Lu4IrAu3 in Im-3m by r²SCAN => modulus of elasticity in shear 42 GPa, elastic modulus 112 GPa
KNa2Ag2F5 in R-3m by r²SCAN+U => total magnetic moment per atom 0.0 μ_B/atom
RbGeCl3 in Pc by r²SCAN+rVV10 => ΔEf -1.5 eV atom⁻¹
triclinic Li2HfV2O5 in P-1 by r²SCAN => mass density 6.44 g/cm^3, decomposition energy (negative if stable) 43 meV atom⁻¹, atomisation energy per atom 6.01 eV atom⁻¹